Calculations on O_i diffusion in iridium monosilicide (Pnma) (direction of minimum diffusion coefficient: [100]) with r2SCAN + harmonic transition-state theory (remark: not checked against measurements; one hop wasn't confirmed by a DFT saddle, so a barrier may be higher; most of the impurity would be trapped at vacancies, so a measured diffusivity would be lower) yield a common logarithm of the diffusion constant in m² s⁻¹ at 100 °C of -20.9, a common logarithm of the diffusion constant in m² s⁻¹ at 400 °C of -14.4, a common logarithm of the diffusion constant in m² s⁻¹ at 800 °C of -11.5, an activation energy for diffusion from the Arrhenius slope at 400 °C of 1.07 eV and a log₁₀ of the diffusivity prefactor in m²/s at 400 °C of -6.5.
With r²SCAN, we obtain for interstitial H in amorphous In-Ga-Zn oxide (In:Ga:Zn = 4:1:1) (174-atom sample no. 5, Fermi level at the conduction band minimum, against ½H2) (remark: a learned potential made the glass; the activation energy is too high, to judge by measurements) a combined formation (lowest) and long-range migration energy, E_f + Eb, in the +1 charge state of -0.19 eV.
Calculations on an O atom (bonded to 2 Ga and 1 Zn; 2.64 Å from the defect) at an O vacancy (charge +2; the missing O was bonded to 1 In, 1 Ga and 1 Zn; nearest metals Zn at 1.9 Å, In at 2.2 Å, Ga at 2.5 Å, Ga at 3.2 Å and Ga at 3.3 Å) in low-density amorphous InGaZnO4 (4.75 g/cm³) with HSE06 on r2SCAN geometries (remark: such values missed their lab check; a learned potential made the glass) yield a C_Q (e²qQ/h) of ¹⁷O of 5.65 MHz.
With rev-vdW-DF2, we obtain for a single In-for-Al substitution in the terminating Al plane of Al3Ta(110) an In z-coordinate relative to the top atoms of the clean slab (positive towards vacuum) of 0.31 Å, a Δr(In) relative to the lattice site of 0.31 Å, a shortest d(In–Al) of 2.78 Å, a shortest d(In–Ta) of 3.00 Å, a partial charge on In from Bader analysis of -0.50 e and a maximum host-atom displacement of 0.05 Å.
With rev-vdW-DF2, we obtain for the dissociation step *CH3CO → *CH3 + *CO on the (110) facet of W (remark: not checked against measurements) an energy change of the surface reaction, each species adsorbed on its own of 0.08 eV.
With DFT-LDA, we obtain for Ti-doped tetragonal ZrO2 (P42/nmc) with 18.8% of the cation sites substituted (fully relaxed, single Zr26Ti6O64 SQS) (remark: the same calculation in r2SCAN+rVV10 missed its lab check) a tr(ε^S)/3 (static, relative) of 44.7, a lowest principal low-frequency permittivity at constant strain, electronic plus ionic of 21.7, an intermediate principal value of the clamped static dielectric tensor of 50.1 and a maximum principal value of the clamped static dielectric tensor (constant strain) of 62.4.
Calculations on the third intermediate in the aqueous cleavage of the Si-O bond of SiF3-OSi(OH)3 (a cluster model of SiO2) by water (helped by H2PO4⁻) (3 further explicit waters, etchant at 1 mol/L, associative path; at this point: adduct) with B3LYP-D4/C-PCM yield a silicon–oxygen separation along the bond to the leaving group of 1.906 Å.
With PBEsol at r2SCAN's lattice, we obtain for the Mg-Mg pair (MgSi–MgSi) in 4H-carborundum (P6_3mc) (4H structure, net charge -1, near-Cs geometry, strictly C1) (remark: the ground state's spin is unsure) an average Mg–C bond length over 4 bonds to the defect Mg of 2.086 Å.
Calculations on gaseous Zn(iBu)⁻ (singlet, anion of: isobutylzinc) with ωB97X-D3(BJ) yield a vibrational zero-point energy of 3.238 eV.
With optB88-vdW//r2SCAN+rVV10, we obtain for HfCl4 adsorbed on a full inhibitor layer of 1,2-ethanedithiol (bound by ethanedithiol + NH2* → C2H5S2* + NH3; 3.4 per nm²) on a-Si3N4 slab terminated by NH2 (4.3 nm⁻²) and NH (4.3 nm⁻²) (supercell area of 1.16 nm²) (remark: not checked against measurements; one patch of a glass that a learned potential made; the reference layer relaxed to a lower form; the slab has a lower form) an energy change on adsorption of the intact molecule (negative if bound) of -1.26 eV.
With r2SCAN+rVV10, we obtain for Zn-substituted polar orthorhombic Hf0.5Zr0.5O2 with Zn on 3.12% of cation sites and 1.56% of the O sites vacant to compensate it ((001) layer strained biaxially by 0%, random alloy modelled by a single Zr16Hf15ZnO63 SQS, no domain walls, long axis as 1 and polarization direction as 3, fluorite taken as the nonpolar reference) (remark: not checked against measurements) a piezoelectric charge constant d33,f of a clamped film, perpendicular to the film plane of -3.62 pm/V.
Calculations on the aqueous cleavage of the Ga-O bond of GaF2(H2O)-OGa(OH)2(H2O) (a cluster model of Ga2O3) by HCl (3 further explicit waters, etchant at 1 mol/L, its parts already together, a path on which the metal first binds the new group) with ωB97M-V/C-PCM//B3LYP-D4 (remark: this method missed its lab check; the change with temperature is unreliable; the metal has fewer neighbors than in many solids, so may react far more easily than its film; the metal may hold too few waters; ωB97M-V's barriers on metals are below measured ones; forms with a further bridge, which can be much lower, were left out) yield a base-10 logarithm of the per-bond Eyring rate in s⁻¹ at 80 °C and a pre-associated etchant concentration of 1 mol L⁻¹ of 5.1.
Calculations on the gas-phase dissociative electron attachment e⁻ + SiCl2(OiPr) → SiCl2 + OiPr⁻ with r2SCAN-D4//ωB97X-D3(BJ) (remark: not checked against measurements) yield a thermochemical onset at 0 K of 1.55 eV.
With RPBE//r2SCAN+rVV10, we obtain for the etch step HF(g) → F (on 2 Cu) + H (on 3 Cu) (HF breaking its H-F bond) on clean Cu(110) slab (cell area 1.08 nm²) (remark: not checked against measurements) an intrinsic barrier from the adsorbed state of 0.59 eV, a TS energy relative to separated reactants of 0.60 eV and a barrier height for the reverse reaction of 0.83 eV.
With r2SCAN + SOC, we obtain for LuOsB2 (Pnma) (r2SCAN structure, axes b < a < c) a resistivity–mean free path product for transport along a, constant-λ approximation of 44.2 ×10⁻¹⁶ Ω m², a ρ₀λ product along b (constant mean free path approximation) of 43.9 ×10⁻¹⁶ Ω m², a ρ₀λ product along c (constant mean free path approximation) of 45.5 ×10⁻¹⁶ Ω m² and a ρλ product (constant mean free path, from the direction-averaged conductivity) of 44.5 ×10⁻¹⁶ Ω m².
With r2SCAN+rVV10//rev-vdW-DF2, we obtain for the surface reaction NH2* + O* → NH* + OH* on the Si-terminated (112) surface of tetragonal WSi2 (remark: not checked against measurements; the surface itself rearranges) an energy change of the surface reaction, each species adsorbed on its own of 0.14 eV.
With DD-PBE0, we obtain for O vacancy in amorphous In–Ga–Zn–O with a cation ratio In:Ga:Zn of 3:1:1 (Fermi level at the conduction band edge, relative to ½O2) (remark: a learned potential made the glass; not checked against measurements) a site-to-site standard deviation of the formation energy in charge state +2 of 0.68 eV.
With CCSD(T)//ωB97X-D3(BJ), we obtain for the gas-phase ligand exchange PtF6 + AlCl3 → PtClF5 + AlCl2F (remark: not checked against measurements; strong spin-orbit coupling is left out) an enthalpy of reaction at 298 K of -108.2 kJ/mol.
Calculations on the aqueous cleavage of the Si-O bond of Si(NHSiH3)2(OH)-OSiH3 (a cluster model of silicon oxynitride) by HF with H3O⁺ (3 further explicit waters, etchant at 1 mol/L, its parts already together, associative path) with ωB97M-V/C-PCM//B3LYP-D4 (remark: this method missed its lab check) yield a G(reactant complex) − G(separated reactants) at 25 °C of 7.4 kJ/mol, a free energy of TS1 (Si–F formation with H transfer) relative to the isolated reactants at 25 °C of 22.2 kJ/mol, a G(first intermediate, adduct) − G(separated reactants) at 25 °C of -14.4 kJ/mol, a ΔG of TS2 vs. separated reactants (H transfer, 25 °C) of -1.0 kJ/mol, a ΔG(separated reactants → adduct Int2) at 25 °C of -41.0 kJ/mol and a relative Gibbs energy of the third transition state (Si-O bond formation, 25 °C, separated reactants = 0) of -24.2 kJ/mol.
With PBE0-D3(BJ)//ωB97X-D3(BJ), we obtain for the dissociation of RhF3 into RhF2 and F in the gas phase (remark: not checked against measurements) a bond dissociation energy D_0 of 2.52 eV.
With optB88-vdW//rev-vdW-DF2, we obtain for dissociation of adsorbed NiF2 into adsorbed NiF and an adsorbed F atom on Ni-terminated δ-Ni2Si(100) (axes b < a < c) (remark: the same calculation in rev-vdW-DF2 missed its lab check; a pose with a barely broken bond is lower; no saddle, as the path falls straight to the products; the top lies below the separated reactants or products) a forward barrier on the proposed reaction coordinate, measured from the adsorbed reactant of -0.03 eV.
Calculations on the reaction S(g) → S(surface) on S-covered RuAl(110) at a coverage of 4.0 S atoms/nm², starting from the clean surface (cell area 1.00 nm²) with rev-vdW-DF2//r2SCAN+rVV10 (remark: r2SCAN+rVV10 missed its lab check; r2SCAN+rVV10's magnetism here may be an artefact) yield a cumulative average reaction energy up to this coverage, starting from zero of -5.46 eV.
With r²SCAN, we obtain for shear displacement of 1/6[11-2] across the (111) slip plane in aluminium arsenide (F-43m) (glide-set plane, 2% in-plane biaxial tension) (remark: not checked against measurements) an unstable stacking energy, atoms relaxed only perpendicular to the fault plane of 1233 mJ/m², a fractional slip displacement at the energy maximum, relaxed only along the plane normal of 0.5, an ideal shear strength (atoms relaxed only normal to the slip plane) of 16.97 GPa and a generalized stacking fault energy (GSFE) at the end of the slip path, relaxed only normal to the fault plane of 36.9 mJ/m².
Calculations on vapor-phase NH3 addition to MoO2Cl2 producing MoO(NH2)(OH)Cl2 with PBE0-D3(BJ)//ωB97X-D3(BJ) (remark: not checked against measurements) yield an enthalpy of reaction at 298 K of 21.1 kJ/mol.